First-principles data

| Formula | Space group | Theory | Rigidity modulus [GPa] | Elastic modulus (E) [GPa] |
|---|---|---|---|---|
| Li2AgGa2 | R-3m | r2SCAN meta-GGA | 32 | 80 |